DFT results

According to DFT-r2SCAN, Mn17Fe12 (space group I-43m) has a magnetisation of 0.18 T and a spin polarisation at Fermi level of -5 %.